First-principles data

Crystal & Space group & Case & Theory & Calculated band gap [eV] \\
\hline
zinc tungstate (ZnWO$_4$) & P2$_1$/c & (001) facet, 10.3 Å thick film & HSE06 & 3.88 \\